DFT results

Crystal & Case & Functional & Remark & Result \\
\hline
GaN(0001) with 75% of the surface Ga atoms terminated by NH$_{2}$ and 25% by NH$_{3}$, after replacement of 2.9 NH$_{2}$/nm² with Br & 1.05 nm² supercell & r²SCAN+rVV10 & a rebuilt layer, which a real surface needn't reach; from a provisional projection; the polar slab has an unscreened field & mean ICOHP per Br–Ga bond, added Br with 1 Ga neighbours -5.61 eV; mean Br-Ga bond order (ICOBI) for added Br bonded to 1 Ga 0.78 \\
Br-adsorbed GaAs(110) (θ = 5.9 Br/nm², initially adsorbate-free surface) & 1.35 nm² supercell & r²SCAN+rVV10 & a rebuilt layer, which a real surface needn't reach; from a provisional projection & mean ICOHP per Br–Ga bond, added Br with 2 Ga neighbours -4.03 eV; mean Br-Ga bond order (ICOBI) for added Br bonded to 2 Ga 0.61 \\